Computed values

[r2SCAN+rVV10] amorphous Al2O3 with 7.2 OH per nm², C atom (in C2H5Zn; bonded to 3 H and C) of the adsorbed product of the step O-H* + ZnEt2 → O-ZnEt* + C2H6, coverage 0.90 per nm² (remark: one small patch, and a learned potential made the glass; the surface is metastable, as it has a lower form; the product may have lower forms): shortest bond length C-H = 1.09 Å, longest bond length C-H = 1.10 Å, bond length C-C = 1.53 Å, height above the adsorbate-free surface's top heavy atom = 0.8 Å